DFT results

Within LDA on r²SCAN+rVV10 geometries, a free-standing (001) slab of polar orthorhombic (Pca21) HfO2 with 2 cation layers (polar axis c, bare, faces named by its polarization as cut) (remark: not checked against measurements) is found to have an energy of the parent bulk crystal relative to the bulk monoclinic (P21/c) phase of 48.6 meV per cation.
Within r²SCAN+rVV10, a substrate-free ZrO2 film 2 cation layers thick, cut parallel to the (110) plane of the tetragonal P42/nmc crystal (indexed on a 3.6 × 3.6 × 5.2 Å cell, bare, held to its symmetry) (remark: not checked against measurements) is found to have an energy of the parent bulk crystal relative to the bulk monoclinic (P21/c) phase of 60.9 meV per cation.
Within LDA on r²SCAN+rVV10 geometries, a substrate-free Hf0.5Zr0.5O2 film 8 cation layers thick, cut parallel to the (112) plane of the tetragonal P42/nmc crystal (indexed on a 3.6 × 3.6 × 5.2 Å cell, Hf and Zr in alternate planes, with 1 H2O taken up on each face per 37 Å² cell) (remark: not checked against measurements) is found to have an energy of the parent bulk crystal relative to the bulk monoclinic (P21/c) phase of 84.7 meV per cation.